Computed values

We ran r2SCAN on Ba3La (P-6m2, no. 187) and found that its bulk resistivity at room temperature is 124 uOhm cm.
We ran PBEsol on MgScInSi (Pmmm, no. 47) (keeping the MgScInAl lattice) and found that its bulk resistivity at room temperature is 20 uOhm cm.
When TiAl3-type TaPt3 is calculated with r2SCAN, the bulk resistivity at room temperature is 12 uOhm cm.
When Sc3VRu4 (P4/mmm, no. 123) is calculated with r2SCAN, the bulk resistivity at room temperature is 7 uOhm cm.
When Pt5InP (P4/mmm) is calculated with r2SCAN (remark: doubtful), the bulk resistivity at room temperature is 17 uOhm cm.
When AuAgCu (I4mm) is calculated with r2SCAN, the bulk resistivity at room temperature is 3 uOhm cm.
When Ti2TaAl9 (Fmmm) is calculated with r2SCAN, the bulk resistivity at room temperature is 14 uOhm cm.
When Pd2P (Fm-3m, no. 225) is calculated with r2SCAN, the bulk resistivity at room temperature is 23 uOhm cm.
When GaRh3 (I4/mmm, no. 139) is calculated with r2SCAN, the bulk resistivity at room temperature is 29 uOhm cm.
When Rh4CuAl5 (P4/mmm, no. 123) is calculated with PBEsol, the bulk resistivity at room temperature is 6 uOhm cm.
We ran PBEsol on CuNi4Al5 (P4/mmm, no. 123) and found that its bulk resistivity at room temperature is 7 uOhm cm.
When CaInGe (P3m1) is calculated with PBEsol (remark: doubtful: differences from other cells or methods may come from unequal k-meshes, smearings or other settings), the bulk resistivity at room temperature is 57 uOhm cm.
We ran r2SCAN on Pt2CuIn (Pmmm) and found that its bulk resistivity at room temperature is 4 uOhm cm.
We ran r2SCAN on Be5Ti (P6/mmm, no. 191) (keeping the Be5Hf lattice) and found that its bulk resistivity at room temperature is 30 uOhm cm.
We ran PBEsol on Y2NiP (Amm2, no. 38) and found that its bulk resistivity at room temperature is 77 uOhm cm.
When TiZr2Al (I4/mmm, no. 139) is calculated with r2SCAN, the bulk resistivity at room temperature is 46 uOhm cm.
We ran PBEsol on BaZnCuSi (R3m) and found that its bulk resistivity at room temperature is 52 uOhm cm.
When TiW2N3 (Cm, no. 8) is calculated with PBEsol, the bulk resistivity at room temperature is 22 uOhm cm.
We ran r2SCAN on GaAlNAs (P3m1) (at 9 GPa) and found that its bulk resistivity at room temperature is 41 uOhm cm.
We ran PBEsol on Rh2ZnGe (P4/mmm, no. 123) and found that its bulk resistivity at room temperature is 16 uOhm cm.
We ran r2SCAN on AgCu2InS4 (I-42m, no. 121) and found that its bulk resistivity at room temperature is 39 uOhm cm.
We ran r2SCAN on CaPd7 (Fm-3m) and found that its bulk resistivity at room temperature is 16 uOhm cm.
We ran r2SCAN on V6WSi (Pm-3) (remark: doubtful) and found that its bulk resistivity at room temperature is 99 uOhm cm.
We ran r2SCAN on Zr2O (P-31m, no. 162) and found that its bulk resistivity at room temperature is 45 uOhm cm.
We ran PBEsol on CaAuAl (P4/nmm, no. 129) and found that its bulk resistivity at room temperature is 14 uOhm cm.
We ran r2SCAN on TaV2N (C2/m) and found that its bulk resistivity at room temperature is 24 uOhm cm.
We ran PBEsol on ZrMoN (P4/nmm, no. 129) and found that its bulk resistivity at room temperature is 18 uOhm cm.
When HfMoN2 (P-6, no. 174) is calculated with r2SCAN, the bulk resistivity at room temperature is 44 uOhm cm.
When ZrVAl2 (P4/mmm, no. 123) is calculated with r2SCAN, the bulk resistivity at room temperature is 21 uOhm cm.
When MgSc2In (Pmmm, no. 47) is calculated with r2SCAN, the bulk resistivity at room temperature is 28 uOhm cm.
We ran r2SCAN on ordered Zr0.5Ti0.5PdSi2 (P4mm, no. 99) and found that its bulk resistivity at room temperature is 55 uOhm cm.
We ran r2SCAN on Na (Im-3m) (-2.25% biaxial strain in the (111) plane) and found that its bulk resistivity at room temperature is 3 uOhm cm. When unstrained Na (Im-3m) is measured, the resistivity is 4.27 μΩ cm (printed as conductivity).